methylated a-SiO2 (SiOCH model) with 2.8 Si-CH3 and 1.4 OH per nm², reaction Ru(tmm)(CO)3 → Ru(tmm)(CO)2* + CO (Ru(tmm)(CO)3 = tricarbonyl(trimethylenemethane)ruthenium) at a full inhibitor layer of bis(dimethylamino)dimethylsilane (bound by SiMe2(NMe2)2 + H* → SiC4H12N* + C2H7N; 0.7 per nm²), 1.45 nm² supercell, gas pressure 10 Pa | transition-state theory on r2SCAN+rVV10 (remark: not checked against measurements; from a constrained structure, not a true saddle; one patch of a glass that a learned potential made; the constraint may raise the top; the slab may have a lower form; with estimated vibrations) | log10 of the attempt frequency for reaction from the adsorbed state in s⁻¹ at 250 °C 13.1 | common logarithm of the forward reaction rate coefficient (per second, from the adsorbed state) at 250 °C -12.9
Ru (0001), bare, reaction [CHO2]* + Ru(tmm)(CO)3 → [CHO2]Ru(tmm)(CO)2* + CO (Ru(tmm)(CO)3 = tricarbonyl(trimethylenemethane)ruthenium) at a full inhibitor layer of HCOOH (bound by HCOOH → CHO2* + ½ H2; 7.6 per nm²), 1.57 nm² supercell, gas pressure 10 Pa | transition-state theory on r2SCAN+rVV10 (remark: not checked against measurements; an unconfirmed saddle; with estimated vibrations) | log10 of the attempt frequency for reaction from the adsorbed state in s⁻¹ at 250 °C 12.5 | common logarithm of the forward reaction rate coefficient (per second, from the adsorbed state) at 250 °C -10.9